According to DFT-r2SCAN, an In atom (bonded to 4 O and 1 H; to 5 O without the defect; 1.97 Å from the defect) at an O vacancy holding one H (charge +1; as H on metal; the missing O was bonded to 2 In and 1 Ga; nearest metals Ga at 1.7 Å, In at 2.0 Å, In at 2.4 Å, Ga at 3.3 Å and Zn at 3.8 Å) in amorphous InGaZnO4 of low density (4.75 g/cm³) (remark: such values missed their lab check, which had only other elements; a learned potential made the glass) has a ¹¹⁵In quadrupolar coupling constant C_Q of -94 MHz and an asymmetry parameter of the nuclear quadrupole interaction of 0.67.

At the r²SCAN+rVV10 level, AlI3 adsorbed on the α-cristobalite SiO2 (101) surface (4.9 single silanols nm⁻²) (coverage 0.61 per nm², intact) shows a slab deformation energy of 0.60 eV, an adsorbate strain energy (distortion/interaction analysis) of 0.34 eV, an interaction energy of the deformed adsorbate and surface of -2.64 eV, an Ec^nl contribution to E_ads of -0.35 eV, a change in zero-point vibrational energy on adsorption of 0.02 eV and a highest harmonic ν̃ of the adsorbate of 397 cm⁻¹.

According to r²SCAN-D4//rev-vdW-DF2, the sublimation 1/2 Ga2(tBu)4(C2H4N)2(s) → GaC10H22N(g) (C2H4N has SMILES [CH-]=NC) (molecular crystal, space group P21/c, 2 formula units per primitive cell) (remark: the same calculation in rev-vdW-DF2 missed its lab check on differences between like compounds) has a sublimation energy at 0 K without ZPE of 185.2 kJ/mol and a ΔH_sub(298 K) estimated as ΔE_static − 2RT of 180.2 kJ/mol.

According to PBE0-D3(BJ), gaseous TiI(OMe)3 has an electric dipole moment of 4.25 D, an E_HOMO of -7.00 eV, a theoretical HOMO–LUMO gap of 5.61 eV, a vibrational zero-point energy of 331.2 kJ/mol, a standard entropy S° at 298 K of 499 J/(mol K) and a harmonic IR peak position of the most intense band of 1194 cm⁻¹.

At the ωB97M(2)//PBE0-D3(BJ) level, the gas-phase reaction Ir(EtCp)(chd) + H2 → IrH(chd) + EtCpH (chd: 1,3-cyclohexadiene) (remark: not checked against measurements) shows a reaction enthalpy ΔHr at T = 298 K of 280.4 kJ/mol.

At the r²SCAN+rVV10 level, the band of the bend of SiH bonded to two Ge and Si (2 modes per cell) at the reacting site after the step SiH2Cl2(g) → SiHCl2* + H* (at the two atoms of one dimer (bare Si and bare Si)) on clean Si0.25Ge0.75(001)-2×1 (2.5 nm² cell) (remark: the product may have lower forms) shows a harmonic vibrational frequency (intensity-weighted average) of 610 cm⁻¹ and an ω_harm (D in place of H) of 458 cm⁻¹.

At the B2GP-PLYP-D3(BJ)//ωB97X-D3(BJ) level, gaseous SiHFCl2 (name: dichlorofluorosilane) shows an IE_v of 12.16 eV, an adiabatic ionization energy of 11.54 eV and an adiabatic electron affinity of 0.23 eV.

At the r²SCAN with semicore states level, an O atom (bonded to 3 In at 2.08 to 2.14 Å) in non-crystalline In–Ga–Zn oxide with [In]:[Ga]:[Zn] = 5:1:6 (defect-free, quenched sample 3) (remark: such values missed their lab check; a learned potential made the glass) shows an oxygen-17 quadrupolar coupling C_Q of 3.55 MHz.

According to ωB97X-D3(BJ), gaseous RuBr(CO)4⁻ (singlet, anion of: bromotetracarbonylruthenium) has a ZPVE of 0.912 eV.

At the PBEsol ΔSCF on HSE06 geometries level, a Ga atom (bonded to 4 O at 1.85 to 2.00 Å; 1.8 Å from the defect's centre; 0.8 Å into the amorphous Al2O3 from the interface) at an O vacancy with added 2 H (charge +4; 0.7 Å into the amorphous InGa3Zn2O8 from the interface) in a stack of a-Al2O3/a-InGa3Zn2O8 stack (remark: atoms' shifts narrowly missed their lab check; one small model of the interface; includes a wider rearrangement of the stack; the passivant doesn't stay bonded at the defect; includes this model's interface dipole) shows a Ga 2p binding energy shift relative to the average inside the defect-free amorphous InGa3Zn2O8 of 1.48 eV, an initial-state Ga 2p CLS vs. the mean line of the defect-free a-InGa3Zn2O8 interior of 1.39 eV and a final-state shift ΔEFS(Ga 2p) vs. the mean line inside a-InGa3Zn2O8 without the defect of 0.09 eV.

At the DFT-r2SCAN level, the I2 stacking fault on (0001) in InN (P63mc) (under 3% compressive strain along the plane's normal, counting the work against that constant stress, repeated every 50 Å) (remark: not checked against measurements) shows a theoretical decrease in band gap of 0.066 eV, a valence band maximum relative to that of the perfect crystal of 0.035 eV and a conduction band offset relative to the perfect crystal (positive upward) of -0.031 eV.

According to r²SCAN+rVV10, monoclinic ZrO2, space group P21/c (clamped to the polar phase's (111) plane at 0% biaxial strain, in its own lowest orientation) (remark: the monoclinic phase is strongly distorted) has a volume per cation site of 35.61 Å³ and a σin-plane, mean (+ tensile, − compressive) of 3.1 GPa.

According to ωB97M-V//r²SCAN+rVV10, the reaction O-H* + Ru(EtCp)2 → O-Ru(EtCp)* + EtCpH (Ru(EtCp)2 = bis(ethylcyclopentadienyl)ruthenium) at a full inhibitor layer of ethanol (bound by EtOH + OH* → C2H5O* + H2O; 5.9 per nm²), less one molecule per cell, on amorphous HfO2 with 6.7 OH per nm² (1.19 nm² cell) (remark: not checked against measurements; an unconfirmed saddle; one patch of a glass that a learned potential made) has an ETS relative to the separated reactants of 1.91 eV, an energy barrier with respect to the adsorbed state of 2.95 eV and a transition-state energy difference between the inhibited and uninhibited surfaces (inhibited − uninhibited, each at its best site) of 1.00 eV.

At the scalar-relativistic LDA level, a single gas-phase pair of neutral Sr and Mo atoms (lowest electronic state found, relative to the separate atoms) (remark: not checked against measurements) shows an interatomic potential energy U(r) at r = 0.8 Å of 487.0 eV, an interatomic potential energy U(r) at r = 0.9 Å of 307.0 eV, an interatomic potential energy U(r) at r = 1 Å of 194.6 eV, an interatomic potential energy U(r) at r = 1.1 Å of 123.6 eV, an interatomic potential energy U(r) at r = 1.2 Å of 79.22 eV and an interatomic potential energy U(r) at r = 1.3 Å of 51.15 eV.

At the a collision-limit estimate on r²SCAN-D4//PBE0-D3(BJ) level, the gas-phase reaction W(NtBu)2Br2 → W(NtBu)2Br + Br (remark: not checked against measurements) shows a maximum possible log10 k∞ at 200 °C, k∞ in s⁻¹ of -24.6, a maximum possible log10 k∞ at 300 °C, k∞ in s⁻¹ of -17.1 and a maximum possible log10 k∞ at 400 °C, k∞ in s⁻¹ of -11.9.

According to r²SCAN+rVV10, a C atom (bonded to H, 2 C and Mg; one of 2 alike) of intact adsorbed MgCp2 on amorphous Al2O3 bearing 7.2 OH groups per square nanometer (coverage 0.90 per nm²) (remark: one small patch, and a learned potential made the glass; the surface is metastable, as it has a lower form; partly dissociated, with a bond stretched by over 18%; a bond of the surface opens) has a d(C–H) of 1.08 angstrom, a shortest C–C bond of 1.41 angstrom, a d_max(C–C) of 1.44 angstrom, a d(C–Mg) of 2.47 angstrom and a height h above the top non-H atom of the adsorbate-free slab of 0.3 angstrom.